GaAlPSb in P-4m2; PET-OMAD-S (machine-learned potential); formation energy: -0.24 eV per atom
tetragonal ScHfBi in P4/nmm; WC; volume per atom: 23.7 A^3/atom